Computed values

Experimentally, Na2Ti6O13 (C2/m) has a band gap of 3.5 eV (powder). With HSE06, we obtain for disodium hexatitanate (Na2Ti6O13) (No. 12) a computed bandgap of 4.7 eV.
With r²SCAN+U+rVV10, we obtain for NiMn5Br12 (No. 12) an enthalpy of formation of -1.2 eV/atom.
Calculations on WFe4Pd (No. 216) with r²SCAN yield a computed SOC-corrected band gap of 0.00 eV.
Calculations on C8H6N2S6 (P21/c) with r²SCAN+rVV10 yield an effective electron mass at 2° to the c direction of 0.45 m0, an electron effective mass along b of 1.0 m0 and an electron effective mass m* along a direction tilted 2° from the reciprocal axis a* of 4.2 m0.
Calculations on Sc4SnCSb (Cmcm) with r²SCAN yield a Sc 3d partial density of states at the Fermi level per eV per Sc atom of 1.13, a Sn 5s partial density of states at the Fermi level per eV per Sn atom of 0.007, a Sn 5p partial density of states at the Fermi level per eV per Sn atom of 0.088, a C 2p partial density of states at the Fermi level per eV per C atom of 0.041, a Sb 5s partial density of states at the Fermi level per eV per Sb atom of 0.006 and a Sb 5p partial density of states at the Fermi level per eV per Sb atom of 0.051.
With r²SCAN+U, we obtain for In2CrVO6 (R3) an elastic shear modulus of 65.8 GPa, a Young's modulus of 177 GPa, a ν of 0.35, a calculated density of 6.37 g/cc, a bulk modulus of 190 GPa and a universal anisotropy of 0.64.
With r²SCAN+rVV10, we obtain for Ga3ZrCl7 (No. 8) a nearest-neighbour bond length d(Ga–Cl) of 2.41 Å and a nearest-neighbour bond length d(Zr–Cl) of 2.43 Å.
Calculations on LaYInAl (No. 216) with r²SCAN yield an elastic shear modulus of 29.0 GPa, a Young's modulus of 74.3 GPa, a ν of 0.28, a calculated density of 5.64 g/cc, a bulk modulus of 57.0 GPa and a universal anisotropy of 3.2.
Calculations on Au14SnGe (Amm2) with r²SCAN yield an Au 5d partial density of states at the Fermi level per eV per Au atom of 0.079, a Sn 5s partial density of states at the Fermi level per eV per Sn atom of 0.093, a Sn 5p partial density of states at the Fermi level per eV per Sn atom of 0.43, a Ge 4s partial density of states at the Fermi level per eV per Ge atom of 0.076 and a Ge 4p partial density of states at the Fermi level per eV per Ge atom of 0.43.
Calculations on Cs2NaSnSb2 (No. 72) with r²SCAN+rVV10 yield a Sb 5s-band center vs. EF (occupied states) of -8.95 eV, an electron occupation of the 5p subshell per antimony atom of 4.1 and a Sb 5p-band center vs. EF (occupied states) of -2.05 eV.
Calculations on Y2FeO5 (No. 62) with HSE06 yield a computed bandgap of 0.7 eV.
Calculations on BiSb2 (No. 164) with r²SCAN+rVV10 yield a first-neighbor distance r(Sb–Sb) of 2.94 Å and a nearest-neighbour bond length d(Bi–Sb) of 2.99 Å.
Calculations on Rb6AlSb3 (No. 11) with r²SCAN+rVV10 shifted to the HSE06 gap yield a RI at 589 nm (close to the ab-plane normal) of 2.60, a refractive index at 589 nm for light polarized along b of 2.76 and a principal refractive index at 589 nm (7° from a) of 3.04.
Calculations on CsCa2Cr2H11 (I4/mmm) with HSE06 yield a computed direct band gap of 4.50 eV.
With r²SCAN, we obtain for Hf2RuPdSb2 (I-42d) a conduction-band density-of-states effective mass of 1.2 m0, a NC (300 K) of 3.5e+19 cm⁻³, an energy offset of the second conduction band from the first of 0.00 eV, a hole effective mass mh* of 0.55 m0, a hole DOS mass mdh of 1.5 m0 and a valence-band effective DOS at 300 K of 4.8e+19 cm⁻³.
With r²SCAN, we obtain for Ca2MnPd3As4 (No. 115) a computed bandgap of 0.0 eV.
With r²SCAN, we obtain for Pt6Ga2B (No. 225) a mean Bader atomic volume of platinum of 17.2 Å^3, a mean Bader atomic volume of gallium of 11.6 Å^3 and a mean Bader atomic volume of boron of 4.5 Å^3.
Calculations on BaCuSbSe3 (No. 11) with r²SCAN+rVV10 shifted to the HSE06 gap yield a principal refractive index at 589 nm (31° from a) of 3.41, a refractive index at 589 nm for light polarized along b of 3.78 and a refractive index (589 nm, 46° from c) of 3.86.
Calculations on LaNiGe3 (I4mm) with r²SCAN yield a plasma frequency of 4.59 eV, a vF,rms of 8.36 ×10⁵ m/s, a ρλ of 20.2 ×10⁻¹⁶ Ω m², a plasma frequency along the direction where it is lowest of 2.61 eV, an ωp,max of 5.31 eV and a ρ0λ along the best axis of 15.7 ×10⁻¹⁶ Ω m².
With r²SCAN+U+rVV10, we obtain for Co2MnO6 (P-1) a maximum local spin magnetic moment μ_spin within a sphere of 2.61 μ_B.
Calculations on TlAgZrSe3 (P21/m) with r²SCAN+rVV10 yield a mean Bader atomic volume of thallium of 29.4 Å^3, a mean Bader atomic volume of silver of 18.8 Å^3, a mean Bader atomic volume of zirconium of 13.5 Å^3 and a mean Bader atomic volume of selenium of 29.9 Å^3.
With r²SCAN, we obtain for the 119Sn Mössbauer effect in Ag2CuSn (No. 216) a Sn isomer shift relative to CaSnO3 or SnO2 of 1.97 mm/s and a Sn Mössbauer ΔEQ of 0.00 mm/s.
Calculations on Sr2LaAgSe4 (No. 10) with r²SCAN+rVV10 yield a me* along [101] of 0.36 m0, an electron effective mass along b of 0.36 m0 and a me* along [10−1] of 5.9 m0.
Calculations on frolovite (calcium tetrahydroxyborate) with r²SCAN+rVV10 yield an average electron effective mass of 0.54 m0.